First-principles data

## Cu2Cd2N (P4/mmm)
DFT-PBE results
cell length a: 3.893 Å
unit cell dimension c: 5.339 Å
mass density: 7.508 g/cm3
average nearest-neighbor distance: 2.253 Å

## Sn₂Si₄C₅Ge (No. 156), +1.2% isotropic strain within the (101̄0) plane
DFT-r2SCAN results
average volume per atom: 14 A^3/atom